Calculated properties

| formula | space group | system | method | mean radial displacement of the defect's first coordination shell (positive outward) [Å] | maximum host-atom displacement [Å] |
|---|---|---|---|---|---|
| Bi3TeS2 | P-3m1 | neutral S vacancy (6-fold site), 48-atom cell | r2SCAN+D3(BJ) | -0.096 | 0.250 |
| SrMg2Ti2O7 | #44 | V_{O}× (next to 1 Mg and 2 Ti), 24-atom simulation cell | DFT (r2SCAN) | 0.158 | 0.344 |
| Ti2IrRhCo2Al2 | #115 | Al_{Co}× (site 1 of 2), 32-atom simulation cell | DFT (r2SCAN) | 0.064 | 0.068 |
| Mg4PtCu | #97 | V_{Cu}×, 48-atom simulation cell | DFT (r2SCAN) | -0.017 | 0.090 |